Computed values

## BaTi2O5 [C2]
HSE06, on the structure from r2SCAN+rVV10, of the electrons alone, at long wavelengths results
birefringence in HSE06: 0.043
refractive index in HSE06: 2.135

## Gd2O3 [Ia-3]
HSE06, on the structure from r2SCAN, of the electrons alone, at long wavelengths results
birefringence in HSE06: 0.000
refractive index in HSE06: 1.934
experimental value: refractive index = 1.96